We ran HSE06-D3(BJ)//r2SCAN+rVV10 on the reaction Cl* + H* → HCl(g) (recombinative desorption) at two neighbouring top atoms (C-Cl and C-H) on otherwise H-passivated 4H-SiC(000$\bar{1}$) (0.98 nm² supercell) (remark: r2SCAN+rVV10 missed its lab check on barriers; the saddle may be that of another motion) and found that its overall barrier (largest rise from any state to a later one, desorption included) is 3.69 eV.